First-principles data

- RbCoAsO₄ (Pna2₁): PBE+U average volume per atom 17.6 Å^3/atom
- thallium copper titanium nitride TlCuTiN₂ (P4̄m2): LDA average volume per atom 15.5 Å^3/atom
- GaB₅P₃As₃ (P3m1): PET-OMAD-S (machine-learned potential) average volume per atom 13.7 Å^3/atom
- Ru₅Rh intermetallic (P3̄m1), +2.4% biaxial strain in the (0001) plane: PET-OMat-S (machine-learned potential) average volume per atom 14.3 Å^3/atom